Calculated properties

At the r2SCAN meta-GGA level, orthorhombic Ni4CuGa3 (#65) shows a shear modulus μ of 65 GPa and an E of 174 GPa.
At the r2SCAN meta-GGA level, Ti3N4 (P63/m) shows a D_calc of 3.99 g/cm^3, an energy above the convex hull of competing phases of 182 meV atom⁻¹ and an atomization energy per atom of 6.26 eV/atom.
At the r2SCAN+rVV10 level, the orthorhombic CsPt3In5Ga (001) surface (#59) shows a work function φ of 1.75 eV.
According to the study of adsorption in HSE06 (starting from r2SCAN's structures), the tetragonal LiMnFeO4 (001) surface (#91) (slab: large) has an adsorption energy E_ads of OH calculated with the HSE06 hybrid functional of 0.82 eV.
At the DFT (PBEsol) level, the orthorhombic WNiB (112) surface (#62) (spin-unpolarized) shows a specific surface energy of 3.30 J m-2.
At the r2SCAN meta-GGA level, the tetragonal BiCuBr4 (100) surface (#91) shows a specific surface energy of 0.16 J m-2.
According to r2SCAN meta-GGA, orthorhombic Cu2PdPtO4 (#58) has an incompressibility of 178 GPa.
At the r2SCAN meta-GGA level, monoclinic ordered Sr0.5Ca0.5UO4 (#10) shows a D_calc of 7.65 g/cm^3, an energy above the convex hull of competing phases of 5 meV atom⁻¹ and an atomization energy per atom of 6.59 eV/atom.
According to r2SCAN meta-GGA, tetragonal Li7SrCo10Al12 (#129) has a calculated E_g of 0.00 eV.
According to B3LYP, Sn12Ge11TeO48 (P2/m) has a calculated band gap with SOC of 1.87 eV and an energy above the convex hull of competing phases of 104 meV atom⁻¹.
At the r2SCAN+U level, orthorhombic ordered Ba0.5Sr2.5FeGaO6 (#38) shows a ΔH_f of -2.60 eV/atom.
According to r2SCAN meta-GGA, tetragonal PbPa2O6 (#139) has a volume per atom of 14.0 A^3/atom.
At the HSE06 with spin-orbit coupling level, cubic LiAg3HfTe4 (#215) shows a difference between the direct and fundamental band gaps (HSE06+SOC) of 0.42 eV and a spin–orbit lowering of the HSE06 gap E_g of 0.15 eV.
According to r2SCAN meta-GGA, BaCa4Si2N6 (C2/c) has a calculated E_g of 2.58 eV.
According to r2SCAN meta-GGA, the (010) surface of ScGe2 (Cmcm) has a specific surface energy of 1.10 J m-2.
At the r2SCAN meta-GGA level, a neutral N vacancy in Hf2Ti6WN9 (R3m) shows a ΔM_tot per vacancy of 0.00 Bohr magnetons.
According to r2SCAN meta-GGA, triclinic Sc2Hf3GeSe10 (#2) has a calculated min. direct gap of 1.30 eV.
According to r2SCAN meta-GGA, the (110) surface of CuScW2O8 (C2/c) has a specific surface energy of 0.67 J m-2.
According to r2SCAN meta-GGA, monoclinic CaSi2S5 (#12) has a ΔH_f of -1.11 eV/atom.
According to r2SCAN meta-GGA, triclinic Rb3MnRh2Sn4O14 (#2) has a ΔH_f of -1.70 eV/atom.
At the r2SCAN meta-GGA level, tetragonal Ni21Sn2B20 (#139) shows a magnetization M of 0.00 μB per atom.
According to r2SCAN+rVV10, D0a NbPt3 has a D_calc of 18.18 g/cm^3, an energy above the convex hull of competing phases of -79 meV atom⁻¹, an atomization energy per atom of 7.01 eV/atom and a DOS at E_F of 0.57 per eV per atom.
According to HSE06 hybrid DFT, orthorhombic Ag2CdSnTe2Se2 (#42) has a calculated min. direct gap of 0.41 eV.
According to the study of doping limits (r2SCAN+rVV10, against HSE06's band edges), tetragonal KInGe4Se6S4 (#82) has a p-type dopability limit above the valence band edge of 1.19 eV, an n-type doping limit (E_CBM − E_F) of 1.06 eV and a lesser of the p-type doping limit above E_V and the n-type doping limit below E_C of 1.06 eV.
According to r2SCAN+rVV10, rhombohedral Ca4PdSe3 (#166) has an incompressibility of 52 GPa.
At the r2SCAN meta-GGA level, triclinic Nd8PoO3(AsO4)7F (#1) shows a volume per atom of 13.5 A^3/atom.
According to r2SCAN+D4, Bi3SbS6 (Pmc21) has an incompressibility of 31 GPa.
At the r2SCAN meta-GGA level, monoclinic Li4CdIn2GeTe2S6 (#3) shows a shear modulus μ of 17 GPa and an E of 45 GPa.
At the r2SCAN meta-GGA level, the orthorhombic W4BeB4 (311) surface (#38) shows a specific surface energy of 2.71 J m-2.
According to r2SCAN+rVV10, neutral V_Te in trigonal LiY2AgTe4 (#156) (tellurium-rich environment) has a formation energy E_f of 2.00 eV.
According to r2SCAN+rVV10, Ag3AsS3 (R3c) has a magnetization M of 0.00 μB per atom.
At the r2SCAN meta-GGA level, chalcopyrite CdSnP2 (I-42d) shows a shear modulus μ of 32 GPa and an E of 81 GPa.